Simulation summary

When Mo₂WTi₃B₄ (space group Pm) is calculated with r²SCAN, the bulk modulus K is 258 GPa.
When YNa₃Br₆ (space group P2₁/c) is calculated with G0W0 with spin-orbit coupling, the calculated bandgap energy is 7.0 eV.
We ran r²SCAN on RuNbB (space group Pmma) and found that its modulus of rigidity is 146 GPa and its modulus of elasticity is 375 GPa.
We ran HSEsol on ordered Mg₀.₂₅Cd₀.₆₈₇₅Zn₀.₀₆₂₅Te (space group I4̄2m) and found that its formation enthalpy is -0.7 eV per atom.
We ran HSE06 on AlCd₂AgS₄ (space group Pmn2₁) and found that its average volume per atom is 23 A^3/atom.
When Ag₈Cd₄Ge₃IrTe₁₂Se₄ (space group Cm) is calculated with r2SCAN+rVV10, the formation enthalpy is -0.2 eV per atom.
We ran PBEsol on Nb4AlC2 (space group Cmcm) and found that its net magnetization is 0.0 μB/atom.
When θ-TaN(303̄1) surface is calculated with r²SCAN, the E_surf is 3.2 J/m2.
We ran r²SCAN on Al₄Ta₁₁ (space group P2/m) and found that its crystal density is 13.42 g/cc, its energy above the lowest-energy combination of other phases is 26 meV atom⁻¹, its energy of cohesion is 7.01 eV per atom and its DOS(EF) is 0.64 per eV per atom.
When the (31-2) surface of BaSr4O5 (space group C2/m) is calculated with r²SCAN, the ionization potential is 3.6 eV.
When IrNi₂Nb(001) surface (space group Cmcm) is calculated with the study of adsorption in HSE06 (starting from r2SCAN's structures), the adsorption energy E_ads of CO calculated with the HSE06 hybrid functional is -2.105 eV.
When body-centered cubic Tl (spin-unpolarized) is calculated with r2SCAN+rVV10, the crystal density is 11.69 g/cc, the energy of cohesion is 2.35 eV per atom and the DOS(EF) is 0.438 per eV per atom. Measurements on Tl (P63/mmc) find a cohesive energy of 1.87 eV per atom (0 K). Measurements on Tl (β, bcc, Im-3m) find a density of 11.75 g/cm³ (high-temperature phase, actual measurement temperature unclear).